Task: estimate the r2SCAN on r2SCAN+rVV10 geometries result for one N2 molecule in amorphous SiO2 (at one cell's bottleneck, in a ring of 7 Si and 7 O atoms, centred 2.23 Å from the nearest atom of the undisturbed glass, closest contact N to O 2.54 Å) (remark: not checked against measurements; a learned potential made the glass).
Answer: permeation energy barrier ΔE_perm (top of the easiest pathway through the glass, with the free gas as zero) 1.06 eV and migration energy E_m (deepest site to the peak of the lowest-barrier path across the glass) 1.08 eV

Task: estimate the RPBE//rev-vdW-DF2 result for the reaction Ni(acac)2(g) + 2 SiH4(g) → NiSi2(s) + 2 CH3C(O)CHCCH2(g) + 3 H2(g) + 2 H2O(g) (acac: acetylacetonate) (remark: this method missed its lab check, putting depositions too far uphill).
Answer: electronic reaction energy ΔE_r 1.71 eV, Gibbs free energy change at 200 °C for gaseous reactants and products each at 1 bar -1.42 eV, Gibbs free energy change at 300 °C for gaseous reactants and products each at 1 bar -2.03 eV and Gibbs free energy change at 400 °C for gaseous reactants and products each at 1 bar -2.64 eV

Task: estimate the r2SCAN-D4//ωB97X-D3(BJ) result for the gas-phase DEA reaction GeFI3 + e⁻ → GeFI2 + I⁻ (remark: not checked against measurements).
Answer: thermochemical threshold E_th(0 K) -0.69 eV

Task: estimate the r2SCAN+rVV10 result for a free-standing (110) film of 8 cation layers cut from polar orthorhombic (Pca21) HfO2 (polar axis c, with 3 × (O replaced by NH) on each face per 36 Å² cell) (remark: not checked against measurements).
Answer: effective coordination number (ECN) in cation layer 1 from the surface, top and bottom averaged 5.3, effective coordination number (ECN) in cation layer 2 from the surface, top and bottom averaged 5.9, effective coordination number (ECN) in cation layer 3 from the surface, top and bottom averaged 6.8 and effective coordination number (ECN) in cation layer 4 from the surface, top and bottom averaged 6.7

Q: What does harmonic transition-state theory on RPBE//rev-vdW-DF2 give for scission of CH3CH2CH3* into CH3CH2CH2* and H* on Si-terminated MnP-type RhSi(011) (cell axes ordered b < a < c) (remark: the reactant is unbound in this method, so this means little)?
A: The log₁₀ of the forward rate constant k_f (s⁻¹) at 200 °C is -1.4, the log₁₀ of the forward rate constant k_f (s⁻¹) at 300 °C is 0.8 and the log₁₀ of the forward rate constant k_f (s⁻¹) at 400 °C is 2.4.

Q: What does PBEsol give for Te_{C} in 4H-silicon carbide (4H polytype, quasi-cubic (k) C site, charge +2) (remark: from a small supercell, whose images affect the defect strongly)?
A: The d(Te–Si) for the 3 closest Si atoms is 2.34 Å, the force constant k of the Te–Si stretch (3 nearest Si atoms) is 15.2 eV/Å², the Te–Si distance (4th nearest Si atom) is 2.37 Å and the Te–Si stretching force constant for the 4th nearest Si atom is 12.1 eV/Å².

Task: estimate the B2GP-PLYP-D3(BJ)//ωB97X-D3(BJ) result for the gas-phase ion-pair formation e⁻ + SiMe3(NHSiMe3) → SiMe3⁺ + NHSiMe3⁻ + e⁻ (remark: not checked against measurements).
Answer: thermochemical threshold E_th(0 K) 9.34 eV

Task: estimate the r2SCAN on r2SCAN+rVV10 geometries result for an O atom (bonded to C) of gaseous formaldehyde (HCHO) (isolated molecule).
Answer: ground-state Bader charge of O -1.11 e and atoms-in-molecules (AIM) charge on O with the core vacancy present and its charge counted -0.57 e

Q: What does scalar-relativistic LDA give for an isolated Br⁰–I⁰ atom pair (lowest electronic state found, relative to the separate atoms) (remark: not checked against measurements)?
A: The E_int at R = 2.2 Å is -2.377 eV and the E_int at R = 2.4 Å is -3.013 eV.

Task: estimate the r²SCAN result for an O atom (bonded to 2 In and 1 Zn; 2.87 Å from the defect) at interstitial H (charge -1; as H on metal; nearest metals Zn at 1.8 Å, In at 1.8 Å, In at 2.6 Å, In at 3.2 Å and Ga at 3.3 Å) in InGaZnO4 (amorphous) (remark: such values missed their lab check; a learned potential made the glass; usually not the lowest form at this charge; includes a lasting rearrangement of the glass).
Answer: ¹⁷O quadrupolar coupling constant C_Q 3.97 MHz and asymmetry parameter of the nuclear quadrupole interaction 0.77

Task: estimate the LAK on r2SCAN geometries result for a Ga atom (bonded to 4 O; 3.42 Å from the defect) at an O vacancy holding two H (charge +2; as one H on metal and a hydroxyl; the missing O was bonded to 4 In; nearest metals In at 2.0 Å, In at 2.2 Å, In at 2.3 Å, In at 2.5 Å and Ga at 3.5 Å) in a-In–Ga–Zn–O with cation ratio In:Ga:Zn = 3:1:2 (remark: such values missed their lab check; a learned potential made the glass; includes a lasting rearrangement of the glass).
Answer: C_Q (e²qQ/h) of ⁷¹Ga 26.2 MHz

Q: What does scalar-relativistic PBE0 give for an isolated Te⁰–Ba⁰ atom pair (lowest electronic state found, relative to the separate atoms) (remark: not checked against measurements)?
A: The E_int at R = 0.35 Å is 10302.6 eV, the E_int at R = 0.4 Å is 7182.3 eV, the E_int at R = 0.45 Å is 5144.8 eV, the E_int at R = 0.5 Å is 3773.6 eV, the E_int at R = 0.6 Å is 2080.3 eV and the E_int at R = 0.7 Å is 1252.7 eV.

Task: estimate the LAK on r2SCAN geometries result for a Ga atom (bonded to 4 O; 2.46 Å from the defect) at interstitial H (charge +1; as a hydroxyl; nearest metals Ga at 2.5 Å, Ga at 2.5 Å, Ga at 2.7 Å, Ga at 2.8 Å and Ga at 3.1 Å) in amorphous In-Ga-O with In:Ga = 1:5 (remark: such values missed their lab check; a learned potential made the glass).
Answer: C_Q (e²qQ/h) of ⁷¹Ga -16.7 MHz

Q: What does scalar-relativistic Hartree-Fock give for an isolated Ni⁰–Bi⁰ atom pair (lowest electronic state found, relative to the separate atoms) (remark: not checked against measurements)?
A: The E_int at R = 0.8 Å is 509.7 eV and the E_int at R = 0.9 Å is 317.4 eV.

Q: What does PBEsol give for Zr segregant at the O-terminated Cu(111)/SiO2(0001) coincidence interface (SiO2 as α-quartz) (one solute atom per 0.66 nm², matched at 4:1 surface cells, rotated by 0°, SiO2 strained by 2.8% and 2.8%) (remark: not checked against measurements; an idealized interface, with no sites tried inside the SiO2)?
A: The lowest segregation energy, referenced to a substitutional site in bulk Cu (negative values favour segregation) is -4.17 eV.

Task: estimate the a collision-limit estimate on PBE0-D3(BJ) result for the gas-phase reaction PbH4 → PbH3 + H (remark: not checked against measurements).
Answer: log10 of the upper limit to the high-pressure-limit rate constant (s⁻¹) at 200 °C -12.5, log10 of the upper limit to the high-pressure-limit rate constant (s⁻¹) at 300 °C -7.3 and log10 of the upper limit to the high-pressure-limit rate constant (s⁻¹) at 400 °C -3.7

Task: estimate the transition-state theory on HSE06-D3(BJ)//r2SCAN+rVV10 result for the reaction Ru(PhEt)(Et-chd·H)* + H2 → RuH(PhEt)(Et-chd·H)* + H* (with that H on an atom that held the fragment) on amorphous Al2O3 with 7.2 OH per nm², carrying the product of O-H* + Ru(PhEt)(Et-chd) → O-Ru(PhEt)(Et-chd·H)* (1.11 nm² cell, gas at 10 Pa) (remark: not checked against measurements; a by-product's leaving isn't counted; a lower path may exist; a product has no bond to the surface, and might desorb; one patch of a glass that a learned potential made; other bonds change too; the adsorbed and transition states count from slightly different forms of the surface; the product can fall back, so it assumes a further step that takes 1 s; the reference surface relaxed to a lower form; the slab has a lower form; the surface rearranged as it relaxed; with estimated vibrations).
Answer: lg(r_net / s⁻¹) per site, competing pathways excluded, T = 150 °C -4.9, lg(r_net / s⁻¹) per site, competing pathways excluded, T = 250 °C -3.2, lg(r_net / s⁻¹) per site, competing pathways excluded, T = 350 °C -2.1 and lg(r_net / s⁻¹) per site, competing pathways excluded, T = 450 °C -1.4

Q: What does r2SCAN-D4/SMD//B3LYP-D4 with 12 explicit outer waters give for the conversion of [B(OH)3] to [B(C2H4NO2)(OH)2] in water with uptake of C2H5NO2 and release of H2O (ligand, in any protonation state: glycinate) (remark: not checked against measurements, and ωB97M-V/SMD's mean absolute error on binding constants is 1.8 log units)?
A: The log K at 25 °C is -4.6.

Q: What does PBEsol give for Gd_{Al} in aluminum nitride (neutral)?
A: The minimum principal value of the onsite force-constant tensor Φ_ii of the gadolinium atom is 20.5 eV/Å², the middle eigenvalue of the on-site force-constant matrix of Gd is 24.5 eV/Å² and the maximum principal value of the onsite force-constant tensor Φ_ii of the gadolinium atom is 24.5 eV/Å².

Q: What does G₀W₀@r2SCAN + r2SCAN+rVV10 relaxation energies give for interstitial Si in wurtzite CdS (P63mc) (remark: a lower state may be missing; a charge may not be stable; not converged with the cell's size; not checked against measurements)?
A: The (+/0) defect level above the top of the valence band is 2.00 eV.

Task: estimate the r²SCAN result for an O atom (bonded to 3 Ga; 3.21 Å from the defect) at interstitial H (charge -1; as a hydroxyl; nearest metals Ga at 2.5 Å, Ga at 2.5 Å, Ga at 2.8 Å, Ga at 3.0 Å and Ga at 3.0 Å) in Ga2O3 (amorphous) (remark: not checked against measurements; a learned potential made the glass; metals trap two of the electrons, and in HSE06 such forms are almost never as stable as charge +1; includes a lasting rearrangement of the glass; without the cell's charged background, about 0.2 eV higher per unit of positive charge; with the core hole its sign may differ).
Answer: O 1s binding energy shift in the initial-state approximation, relative to the O mean in the pristine film 0.39 eV and O 1s binding energy shift without final-state effects, relative to the same atom in the absence of the defect 0.23 eV

Task: estimate the r²SCAN result for CaF2 (Fm-3m) (fluorite-type structure, in shear on (001) along [100], other stresses relaxed) (remark: on a k-mesh that may miss the band edges).
Answer: calculated band gap at 17.5% shear strain 7.95 eV and calculated band gap at 21% shear strain 7.89 eV

Task: estimate the ωB97X-D3(BJ) result for gaseous IrBr⁺ (quartet, cation of: iridium monobromide).
Answer: Hirshfeld charge on Ir 0.72 e, Hirshfeld charge on Br 0.28 e, Hirshfeld spin density on Ir 2.43 and Hirshfeld spin density on Br 0.57

Q: What does RPBE + dilute-defect thermodynamics give for Al_{Re} in Re2Al (I4/mmm) (remark: not checked against measurements)?
A: The effective formation energy at 300 °C in the stoichiometric crystal is 1.33 eV, the Arrhenius formation energy at 300 °C in Al-rich material (0.2 at.% excess Al) is 0.00 eV and the Arrhenius formation energy at 300 °C in Re-rich material (0.2 at.% excess Re) is 2.65 eV.